First-principles data

DFT-PBEsol predicts that Ag2 Rh3 Sb1 [P-3m1, No. 164] (biaxially strained by -2.4% in the (0001) plane) has an electronic DOS in a window of about ±0.2 eV centered on the Fermi energy of 0.833 states/eV per atom, a strain energy per atom of 21.37 meV atom⁻¹ and a half-trace of the in-plane stress tensor (compression negative) of -9.478 GPa. DFT-PBEsol predicts that MoIrGe [F-43m] (on the lattice of TiIrGe) has an electronic DOS in a window of about ±0.2 eV centered on the Fermi energy of 0.786 states/eV per atom, a mean carrier speed at the Fermi energy of 3.572 10⁵ m/s, a ħω_p (directional average) of 4.536 eV and a ρ × λ (directional average) of 9.640 10⁻¹⁶ Ω m². rVV10 predicts that Al2B [P-3m1] (on the lattice of Al2C) has an electronic DOS in a window of about ±0.2 eV centered on the Fermi energy of 0.361 states/eV per atom and a mean carrier speed at the Fermi energy of 8.830 10⁵ m/s. SCAN gives Nb1 Ru2 Ti1 [Fm-3m, No. 225] (remark: doubtful) an electronic DOS in a window of about ±0.2 eV centered on the Fermi energy of 0.904 states/eV per atom. DFT-r2SCAN predicts that Au1 Mg4 Rh1 [P4/mmm, No. 123] has an electronic DOS in a window of about ±0.2 eV centered on the Fermi energy of 0.256 states/eV per atom, a ħω_p (directional average) of 5.554 eV, a Drude plasma frequency for light polarized in the basal plane of 5.666 eV, an unscreened plasma frequency along c of 5.322 eV, a ρ × λ (directional average) of 15.62 10⁻¹⁶ Ω m² and a basal-plane resistivity scaling figure of merit (ρ0λ) of 14.95 10⁻¹⁶ Ω m². optB88-vdW predicts that Mo2 Nb1 [Cmcm, No. 63] has an electronic DOS in a window of about ±0.2 eV centered on the Fermi energy of 0.538 states/eV per atom. DFT-r2SCAN gives C40 vanadium disilicide ([11-20], [1-100] shear strain component = +2.25%) an electronic DOS in a window of about ±0.2 eV centered on the Fermi energy of 0.544 states/eV per atom, a strain energy per atom of 3.409 meV atom⁻¹ and a shear component of the stress tensor of 3.881 GPa. DFT-HSE06 gives vanadium aluminum carbide (V₂AlC) [R-3m, No. 166] an electronic DOS in a window of about ±0.2 eV centered on the Fermi energy of 0.648 states/eV per atom and a mean carrier speed at the Fermi energy of 3.180 10⁵ m/s.